{"formula": "monoclinic ordered Hg0.5Zn0.5S", "sg": "Cm, #8", "case": "N_{S}, at (0.93, 0, 0.32), Wyckoff 2a", "xc": "r2SCAN with HSE06 band edges", "transition level ε(3+/2+) measured from the VBM [eV]": 0.18, "transition level ε(3+/2+) measured down from the CBM [eV]": 1.35}
{"formula": "orthorhombic Sn2Au", "sg": "Pbca, #61", "case": "dilute P dopant", "xc": "r2SCAN", "remark": "it replaces Sn", "heat of solution ΔH_sol at the solubility limit [eV]": 0.65, "ΔV on adding the solute [Å³ per solute atom]": -9.9}
{"formula": "hexagonal CuSrSb", "sg": "P63/mmc, #194", "case": "H_{i}", "xc": "HSE06", "transition level ε(0/-) measured from the VBM [eV]": 0.00, "transition level ε(0/-) measured down from the CBM [eV]": 0.40}
{"formula": "monoclinic ZrSi2O6", "sg": "C2/c, #15", "case": "Zr_{i}", "xc": "HSE06", "transition level ε(4+/3+) measured from the VBM [eV]": 2.74, "transition level ε(4+/3+) measured down from the CBM [eV]": 4.04, "transition level ε(3+/2+) measured from the VBM [eV]": 3.90, "transition level ε(3+/2+) measured down from the CBM [eV]": 2.88, "transition level ε(2+/+) measured from the VBM [eV]": 4.81, "transition level ε(2+/+) measured down from the CBM [eV]": 1.98}